| Formula | Method | Remark | (1+/0) thermodynamic transition level above the valence band edge [eV] | (1+/0) thermodynamic transition level below the conduction band edge [eV] | ε(+1/0) − E_vac [eV] |
|---|---|---|---|---|---|
| S site substituted by O2 in free-standing 2D 1T-HfS2 | dielectric-dependent range-separated hybrid r²SCAN | the defect holds the carrier little better than the perfect sheet does; the same atoms are lower as another defect; one charge is never the lowest in HSE06 (negative U); such values missed their lab check | 0.18 | 2.88 | -7.32 |